Calculated properties

- TiFeBiPbO6 (space group Imm2), biaxially strained by -1.5% in the (100) plane: DFT-r2SCAN V/N 13.0 Å^3/atom
- NiCoAl2 (space group P4/mmm): DFT-PBEsol V/N 11.5 Å^3/atom
- Al2In4P3Sb2As (space group Cm): DFT-PBEsol V/N 26.7 Å^3/atom
- ordered InP0.5As0.5 (space group P-4m2), under 2 GPa: DFT-PBEsol V/N 25.8 Å^3/atom
- Hf2TiIrSi4 (space group Pm), -1.5% uniaxial strain along [010]: DFT-PBEsol V/N 15.3 Å^3/atom
- BiHgMg (space group F-43m): PBEsol+SOC V/N 27.9 Å^3/atom
- WTiAg2O6 (space group R3): PET-OMAD-S (machine-learned potential) V/N 11.4 Å^3/atom
- Co3Ru3TiTa (space group P4mm), biaxially strained by -3% in the (001) plane: PET-OMat-S (machine-learned potential) V/N 12.9 Å^3/atom